We ran ωB97M-V/SMD//B3LYP-D4 with no outer waters on aqueous [Hg(C2H3N3)2(H2O)3]²⁺ (distorted square pyramidal, singlet, ligand bound by 2 ring N, protonated at ring N ×2; ligand, in any protonation state: 1,2,4-triazole) (remark: a structure keeps a stray imaginary mode) and found that its HOMO energy is -10.996 eV, its E_LUMO (possibly a diffuse state) is 0.364 eV, its ΔG_solv (implicit solvent) is -783.9 kJ mol⁻¹ and its dipole moment about the center of mass is 6.49 D.

We ran ωB97M-V/SMD//B3LYP-D4 with no outer waters on the neutral complex [Ru(C2H3O2)(OH)3(H2O)2] in water (octahedral, triplet, ligand bound by 1 carboxyl O; ligand, in any protonation state: acetate) and found that its HOMO energy is -9.700 eV, its E_LUMO (possibly a diffuse state) is -1.152 eV, its ΔG_solv (implicit solvent) is -120.6 kJ mol⁻¹ and its molecular electric dipole moment is 6.75 D.

We ran ωB97M-V/SMD//B3LYP-D4 with no outer waters on [Ru(C2H3N3)2(H2O)4]2+ in water (octahedral, singlet, ligand bound by 2 ring N, protonated at ring N ×2; ligand, in any protonation state: 1,2,4-triazole) and found that its HOMO energy is -8.088 eV, its E_LUMO (possibly a diffuse state) is 0.508 eV, its ΔG_solv (implicit solvent) is -792.9 kJ mol⁻¹ and its dipole moment about the center of mass is 8.99 D.

We ran ωB97M-V/SMD//B3LYP-D4 with no outer waters on the neutral complex [Sn(NO3)(OH)(H2O)] in water (roughly pyramidal, with the ion at the apex, singlet, ligand bound by 2 O; ligand, in any protonation state: nitrate) and found that its HOMO energy is -9.699 eV, its E_LUMO (possibly a diffuse state) is 0.463 eV, its ΔG_solv (implicit solvent) is -107.3 kJ mol⁻¹ and its molecular electric dipole moment is 12.07 D.

When aqueous [Mg(C2H4NO2)(OH)(H2O)3] (octahedral, singlet, ligand bound by 1 amine N and 1 carboxyl O; ligand, in any protonation state: glycinate) is calculated with ωB97M-V/SMD//B3LYP-D4 with no outer waters, the HOMO energy is -9.845 eV, the E_LUMO (possibly a diffuse state) is 0.599 eV, the ΔG_solv (implicit solvent) is -179.0 kJ mol⁻¹ and the molecular electric dipole moment is 9.76 D.

We ran ωB97M-V/SMD//B3LYP-D4 with no outer waters on aqueous [Ge(C2H3O2)2(OH)3]⁻ (trigonal bipyramidal, singlet, ligand bound by 2 carboxyl O; ligand, in any protonation state: acetate) and found that its HOMO energy is -10.193 eV, its E_LUMO (possibly a diffuse state) is 0.767 eV, its ΔG_solv (implicit solvent) is -273.4 kJ mol⁻¹ and its dipole moment about the center of mass is 7.09 D.

We ran ωB97M-V/SMD//B3LYP-D4 with no outer waters on [La(H2PO4)2(H2O)7]+ in water (tricapped trigonal prismatic, singlet, ligand bound by 2 phosphoryl O, protonated at phosphoryl O ×4; ligand, in any protonation state: phosphate) and found that its HOMO energy is -10.508 eV, its E_LUMO (possibly a diffuse state) is 0.336 eV, its ΔG_solv (implicit solvent) is -511.7 kJ mol⁻¹ and its dipole moment about the center of mass is 24.85 D.

When aqueous [WO2F(OH)3]³⁻ (distorted octahedral, doublet) is calculated with ωB97M-V/SMD//B3LYP-D4 with no outer waters, the HOMO energy is -5.466 eV, the E_LUMO (possibly a diffuse state) is 1.108 eV, the ΔG_solv (implicit solvent) is -1963.9 kJ mol⁻¹ and the dipole moment about the center of mass is 5.46 D.

When [Zr(H3SiO4)2(OH)3(H2O)]⁻ dissolved in water (distorted octahedral, singlet, ligand bound by 2 O, protonated at O ×6; ligand, in any protonation state: silicate) is calculated with ωB97M-V/SMD//B3LYP-D4 with no outer waters, the HOMO energy is -10.478 eV, the E_LUMO (possibly a diffuse state) is 0.556 eV, the ΔG_solv (implicit solvent) is -341.5 kJ mol⁻¹ and the dipole moment about the center of mass is 11.91 D.

When [Ca(C6H5O7)(OH)(H2O)3]²⁻(aq) (distorted capped trigonal prismatic, singlet, ligand bound by 1 alcohol OH and 2 carboxyl O, protonated at coordinated alcohol O; ligand, in any protonation state: citrate) is calculated with ωB97M-V/SMD//B3LYP-D4 with no outer waters, the HOMO energy is -9.423 eV, the E_LUMO (possibly a diffuse state) is 0.647 eV, the ΔG_solv (implicit solvent) is -854.3 kJ mol⁻¹ and the dipole moment about the center of mass is 22.68 D.

We ran ωB97M-V/SMD//B3LYP-D4 with no outer waters on aqueous [Hg(NO3)(OH)(H2O)2] (distorted seesaw, singlet, ligand bound by 1 O; ligand, in any protonation state: nitrate) and found that its HOMO energy is -10.611 eV, its E_LUMO (possibly a diffuse state) is 0.131 eV, its ΔG_solv (implicit solvent) is -121.6 kJ mol⁻¹ and its molecular electric dipole moment is 11.79 D.

We ran ωB97M-V/SMD//B3LYP-D4 with no outer waters on [Mn(C4H4O6)(H2O)4]+ in water (octahedral, quintet, ligand bound by 1 alcohol O and 1 carboxyl O, protonated at alcohol O and carboxyl O; ligand, in any protonation state: L-tartrate) and found that its HOMO energy is -10.214 eV, its E_LUMO (possibly a diffuse state) is -1.171 eV, its ΔG_solv (implicit solvent) is -448.9 kJ mol⁻¹ and its dipole moment about the center of mass is 22.11 D.

We ran ωB97M-V/SMD//B3LYP-D4 with no outer waters on the neutral complex [Sn(H2PO4)2(H2O)] in water (distorted trigonal pyramidal, singlet, ligand bound by 2 phosphoryl O, protonated at phosphoryl O ×4; ligand, in any protonation state: phosphate) and found that its HOMO energy is -10.442 eV, its E_LUMO (possibly a diffuse state) is 0.500 eV, its ΔG_solv (implicit solvent) is -138.5 kJ mol⁻¹ and its molecular electric dipole moment is 13.95 D.

We ran ωB97M-V/SMD//B3LYP-D4 with no outer waters on [La(C6H4O2)2(H2O)5]⁻ dissolved in water (distorted capped square antiprismatic, singlet, ligand bound by 4 phenolic O; ligand, in any protonation state: catecholate) and found that its HOMO energy is -7.074 eV, its E_LUMO (possibly a diffuse state) is 0.574 eV, its ΔG_solv (implicit solvent) is -312.8 kJ mol⁻¹ and its dipole moment about the center of mass is 7.41 D.

We ran ωB97M-V/SMD//B3LYP-D4 with no outer waters on [Cr(SO4)2(H2O)4]⁻ dissolved in water (octahedral, quartet, ligand bound by 2 sulfuryl O; ligand, in any protonation state: sulfate) and found that its HOMO energy is -10.142 eV, its E_LUMO (possibly a diffuse state) is 0.299 eV, its ΔG_solv (implicit solvent) is -374.5 kJ mol⁻¹ and its dipole moment about the center of mass is 4.49 D.

We ran ωB97M-V/SMD//B3LYP-D4 with no outer waters on [Cu(C5H10NO2S)(H2O)3]+ in water (octahedral, doublet, ligand bound by 1 amine N, 1 carboxyl O and 1 thioether S; ligand, in any protonation state: L-methioninate) and found that its HOMO energy is -8.793 eV, its E_LUMO (possibly a diffuse state) is -0.616 eV, its ΔG_solv (implicit solvent) is -385.8 kJ mol⁻¹ and its dipole moment about the center of mass is 18.69 D.

We ran ωB97M-V/SMD//B3LYP-D4 with no outer waters on [Mn(SO4)(OH)(H2O)4]⁻ dissolved in water (distorted octahedral, sextet, ligand bound by 1 sulfuryl O; ligand, in any protonation state: sulfate) and found that its HOMO energy is -8.720 eV, its E_LUMO (possibly a diffuse state) is 0.602 eV, its ΔG_solv (implicit solvent) is -411.8 kJ mol⁻¹ and its dipole moment about the center of mass is 19.36 D.

We ran ωB97M-V/SMD//B3LYP-D4 with no outer waters on the neutral complex [Ru(C2H3O2)2(OH)(H2O)3] in water (octahedral, doublet, ligand bound by 2 carboxyl O; ligand, in any protonation state: acetate) and found that its HOMO energy is -8.967 eV, its E_LUMO (possibly a diffuse state) is -0.318 eV, its ΔG_solv (implicit solvent) is -125.8 kJ mol⁻¹ and its molecular electric dipole moment is 5.48 D.

We ran ωB97M-V/SMD//B3LYP-D4 with no outer waters on [TiCl(OH)4]²⁻(aq) (tbp, doublet) and found that its HOMO energy is -6.515 eV, its E_LUMO (possibly a diffuse state) is 0.796 eV, its ΔG_solv (implicit solvent) is -854.3 kJ mol⁻¹ and its dipole moment about the center of mass is 4.19 D.

We ran ωB97M-V/SMD//B3LYP-D4 with no outer waters on [Cr(NO3)2(H2O)4]+ in water (octahedral, quartet, ligand bound by 2 O; ligand, in any protonation state: nitrate) and found that its HOMO energy is -11.112 eV, its E_LUMO (possibly a diffuse state) is -0.363 eV, its ΔG_solv (implicit solvent) is -441.2 kJ mol⁻¹ and its dipole moment about the center of mass is 22.97 D.

When aqueous [HgBr(H2O)4]⁺ (distorted square pyramidal, singlet) is calculated with ωB97M-V/SMD//B3LYP-D4 with no outer waters, the HOMO energy is -10.200 eV, the E_LUMO (possibly a diffuse state) is -0.363 eV, the ΔG_solv (implicit solvent) is -339.4 kJ mol⁻¹ and the dipole moment about the center of mass is 12.21 D.

When [Ce(NO3)(OH)(H2O)6]2+ in water (distorted capped square antiprismatic, singlet, ligand bound by 2 O; ligand, in any protonation state: nitrate) is calculated with ωB97M-V/SMD//B3LYP-D4 with no outer waters, the HOMO energy is -11.154 eV, the E_LUMO (possibly a diffuse state) is -2.302 eV, the ΔG_solv (implicit solvent) is -1015.5 kJ mol⁻¹ and the dipole moment about the center of mass is 20.85 D.